DFT results

| Formula | Symmetry | System | Theory | Electron affinity χ [eV] |
|---|---|---|---|---|
| Cu$_3$InO$_2$ | R$\bar{3}$m, rhombohedral | (0001)-oriented surface, 13.0 Å thick | DFT-PBEsol | 4.04 |
| matlockite-type BrFSr | - | (100)-oriented surface, 10.5 Å thick | DFT-PBE | 1.60 |
| hafnon (hafnium orthosilicate) | - | (110)-oriented surface, 7.0 Å thick | PBE0@PBE | 2.67 |
| monoclinic aluminium niobate | - | (100)-oriented surface, 17.5 Å thick | revPBE | 4.28 |